First-principles data

BaRhCu2 (space group R3m); PET-OMat-S (machine-learned potential); modulus of rigidity (Hill average): 21.82 GPa; Hill-averaged Young's modulus: 58.21 GPa; elastic stiffness constant C11: 133.9 GPa; elastic stiffness constant C12: 59.14 GPa; elastic stiffness constant C13: 16.34 GPa; elastic stiffness constant C33: 95.38 GPa
Ga2 La2 Ni1 Pd3 (space group No. 156); DFT (PBEsol); DOS within ~0.4 eV of E_F: 0.583 states/eV per atom